DFT results

ωB97X-D3(BJ) gives the transition state for the gas-phase silylation reaction CuI + SiH2Cl2 → Cu(SiHCl2) + HI (reaction path with spin multiplicity 1) a breaking Cu–I bond length of 2.43 angstrom, a bond order (Mayer) of the Cu–I bond undergoing cleavage of 0.89, a breaking H–Si bond length of 2.51 angstrom, a bond order (Mayer) of the H–Si bond undergoing cleavage of 0.12, a length of the forming Cu–Si bond of 2.27 angstrom and a MBO of the forming Cu–Si bond of 0.81.
ωB97X-D3(BJ) predicts that the entrance-channel complex of the gas-phase CuI + SiH(CH3)3 → CuH + SiI(CH3)3 exchange reaction (calculated as a singlet) has a d(Cu–I) for the bond broken by the reaction of 2.38 angstrom, a Mayer bond order of the Cu–I bond broken in the reaction of 1.02, a d(Si–H) for the bond broken by the reaction of 1.58 angstrom, a Mayer bond order of the Si–H bond broken in the reaction of 0.53, a r_Cu–H (bond formed during the reaction) of 1.60 angstrom and a copper-hydrogen bond order from Mayer analysis for the bond that the reaction forms of 0.39.